First-principles data

crystal & symmetry & case & method & remark & result \\
\hline
Gd2O3 & Ia-3 & Zr substituting for Gd (site 1 of 2), 1 in 16 & DFT-PBEsol & - & total magnetic moment per cell 104.1 Bohr magnetons; maximum spin magnetic moment on a single atom 6.830 Bohr magnetons \\
Ca6TiO8 & Fm-3m, #225 & N_{O} defect (5-fold site), x_N = 6.25% & DFT-r2SCAN & - & total magnetic moment per cell 0.999 Bohr magnetons \\
alpha-quartz silicon dioxide & P3_221, #154 & Re_{Si} defect, 1-in-9 replacement & TPSS & - & total magnetic moment per cell 1 Bohr magnetons \\
breyite (monocalcium silicate) & - & H_{O} defect (site 1 of 9), 1-in-36 replacement & DD-RSH-CAM & doubtful & total magnetic moment per cell 0.500 Bohr magnetons; maximum spin magnetic moment on a single atom 0.040 Bohr magnetons \\
Rb2KVOF5 & I4mm, #107 & Ba_{Rb} defect, 1-in-6 replacement & vdW-DF2 & - & total magnetic moment per cell 4 Bohr magnetons; maximum spin magnetic moment on a single atom 1.397 Bohr magnetons \\
WMo3SSe7 & Pm, #6 & Sb_{Mo} defect (site 1 of 3), 1-in-12 replacement & DFT-PBEsol & doubtful & total magnetic moment per cell 0.000 Bohr magnetons; maximum spin magnetic moment on a single atom 0.000 Bohr magnetons \\
zinc-blende ZnTe & - & Sn_{Te} defect, 1-in-16 replacement & MS0 & doubtful & total magnetic moment per cell 0.241 Bohr magnetons; maximum spin magnetic moment on a single atom 0.047 Bohr magnetons \\
PoSbBr & P3m1, #156 & Ta_{Po} defect, 1-in-9 replacement & DFT-PBEsol & doubtful: the moment doesn't fit the electron count, so bands are partly filled on this k-mesh & total magnetic moment per cell 0.752 Bohr magnetons; maximum spin magnetic moment on a single atom 0.512 Bohr magnetons \\
Al3PAsSb & P1, #1 & neutral Vac_{P} defect (site 1 of 2), 48-atom host supercell & TASK & - & total magnetic moment per cell 0.994 Bohr magnetons; maximum spin magnetic moment on a single atom 0.180 Bohr magnetons \\
CdRhF6 & R-3 & neutral F vacancy, 32-atom cell & DFT-r2SCAN & - & total magnetic moment per cell 3 Bohr magnetons; maximum spin magnetic moment on a single atom 0.579 Bohr magnetons \\
epsilon-iron monosilicide & P2_13, #198 & Ir_{Si} defect, x_Ir = 25% & DFT-PBEsol & - & total magnetic moment per cell 5.007 Bohr magnetons; maximum spin magnetic moment on a single atom 1.331 Bohr magnetons \\
thortveitite-type dicalcium diarsenate & - & H_{O} defect (site 1 of 3), 1-in-21 replacement & r²SCANh & - & total magnetic moment per cell 1 Bohr magnetons; maximum spin magnetic moment on a single atom 0.166 Bohr magnetons \\
CoIrF6 & R-3, #148 & neutral Co_{Ir} defect, 32-atom host supercell & HISS & - & total magnetic moment per cell 20 Bohr magnetons; maximum spin magnetic moment on a single atom 3.135 Bohr magnetons \\
Ba2MnAs2O8 & P-1 & Sn substituting for As, 1 in 4 & PBEsol+U & - & total magnetic moment per cell 9 Bohr magnetons; maximum spin magnetic moment on a single atom 4.583 Bohr magnetons \\
Pb6S5Te & P-3m1, #164 & Bi_{S} defect (site 2 of 3), 1-in-15 replacement & DFT-HSE06 & doubtful & total magnetic moment per cell 0.500 Bohr magnetons; maximum spin magnetic moment on a single atom 0.062 Bohr magnetons \\
CuI2O6 & P21 & Cr substituting for Cu, 1 in 4 & DFT-PBEsol & - & total magnetic moment per cell 5 Bohr magnetons; maximum spin magnetic moment on a single atom 2.417 Bohr magnetons \\